Simulation summary

## Nb3Te2 [I4/mmm], isolated sheet, 1L
r2SCAN+D3(BJ) results
electronic density of states near the Fermi level (within about 0.2 eV): 0.452 states/eV per atom

## Cu2ZnSiSSe3 [Cm], In_Zn, 1 of 4 replaced
mBEEF results
remark: doubtful: it includes the strain energy of another functional's geometry
substitution energy E_sub: 1.4 eV